ordered Hf₀.₅Zr₀.₅N in P4/mmm, no. 123, -1% isotropic strain within the (001) plane by LDA => calculated band gap 0.00 eV
NiCo₂Ru₃ in P4/mmm, no. 123, lattice parameters set to Fe₃Co₂Ni values by r²SCAN => magnetic moment 0.82 μB per atom
ordered Zr₀.₂₅Ti₀.₇₅Si₀.₇₅Ge₀.₂₅ in Pm, no. 6, -2.4% isotropic strain within the (001) plane by r²SCAN => lattice constant a 4.990 Å, lattice constant b 3.610 Å, lattice constant c 6.846 Å, density 5.274 g/cm³, mean distance to the nearest neighbour 2.494 Å, shortest distance from Zr to its first shell of neighbours 2.591 Å
Ga3As2Sb in I-4m2 by GGA-PBEsol (remark: doubtful) => shear modulus (Hill average) 35.13 GPa, Young's modulus (Hill average) 87.94 GPa, elastic constant C11 111.9 GPa, elastic constant C12 25.51 GPa, elastic constant C13 41.07 GPa, elastic constant C33 92.22 GPa
ordered ScIn₀.₅Ga₀.₅S₃ in Cm, no. 8, -2% isotropic strain within the (001) plane by GGA-PBEsol => hole mass (harmonic mean over directions) 0.596 m_e, energy relative to the unstrained cell 5.146 meV/atom, mean in-plane stress, positive in tension -1.926 GPa
3R-RhCuO₂ by GGA-PBEsol => hole mass (harmonic mean over directions) 1.952 m_e
Hf2TiVN4 in P2/m, -0.8% biaxial strain in the (001) plane by GGA-PBE => density of states within about 0.4 eV of the Fermi level 0.367 states/eV per atom, largest spin moment on one atom 1.146 μB, energy relative to the unstrained cell 2.061 meV/atom, mean in-plane stress, positive in tension -4.006 GPa
A-type Y₂O₃, +4.5% shear, axes [11-20] and [0001] by GGA-PBEsol => static dielectric constant 19.3; vs observed: unstrained Y2O3 (Ia-3): static permittivity = 15 (approximate value)